First-principles data

With DFT-r2SCAN, we obtain for Bi on Si's site in diamond cubic Si (Fd-3m) (remark: may be far off, from a poor partition) a Bader charge of the Bi atom (defect charge +1) of -0.23 e.
Calculations on Bi on W's site in 2H-WS2 (P63/mmc) with r2SCAN+rVV10 yield a Bader charge of the Bi atom (defect charge 0) of 1.29 e and a Bader charge of the Bi atom (defect charge -2) of 1.23 e.
With DFT-r2SCAN, we obtain for a Bi-for-Ga substitution (Bi_Ga) in CuAu-I GaAlAs₂ (ordered alloy) a Bader charge of the Bi atom (defect charge +2) of 0.62 e, a Bader charge of the Bi atom (defect charge +1) of 0.66 e and a Bader charge of the Bi atom (defect charge 0) of 0.71 e.
Calculations on Bi on In's site in zinc-blende InP (F-43m) with r2SCAN+rVV10 yield a Bader charge of the Bi atom (defect charge +2) of 0.82 e, a Bader charge of the Bi atom (defect charge +1) of 0.83 e and a Bader charge of the Bi atom (defect charge 0) of 0.85 e.
Calculations on a Bi-for-Y substitution (Bi_Y) in cubic yttria (substitutional site 8a, coordination number 6 with O ligands, mean bond length at the site 2.28 Å) with DFT-r2SCAN yield a Bader charge of the Bi atom (defect charge +2) of 2.56 e, a Bader charge of the Bi atom (defect charge 0) of 1.89 e and a Bader charge of the Bi atom (defect charge -2) of 0.72 e.
With r2SCAN+rVV10, we obtain for a Bi-for-Se substitution (Bi_Se) in 2H-tungsten diselenide (P6₃/mmc, #194) a Bader charge of the Bi atom (defect charge 0) of 0.24 e and a Bader charge of the Bi atom (defect charge -1) of 0.08 e.
Calculations on a Bi-for-In substitution (Bi_In) in indium gallium zinc oxide (ZnInGaO₄) (R3m, #160) with DFT-r2SCAN yield a Bader charge of the Bi atom (defect charge +2) of 2.57 e, a Bader charge of the Bi atom (defect charge +1) of 2.20 e and a Bader charge of the Bi atom (defect charge 0) of 1.95 e.